First-principles data

Cu in Fm-3m, (111) cleavage with Mg replacing Cu atoms at the fracture plane, 4.52 Mg per nm² or 1 per 4 primitive cells of the plane, neutral cell, cut between atomic planes 2.06 Å apart by r²SCAN+rVV10 on r²SCAN geometries (remark: not checked against measurements) → change in unrelaxed cleavage energy per Mg atom with respect to the pristine crystal -0.38 eV, peak cohesive stress in unrelaxed cleavage, approximated by the stress at r2SCAN's peak-stress opening 22.0 GPa, relative change in peak traction compared with the pure crystal, estimated at the r2SCAN peak opening -8.4 %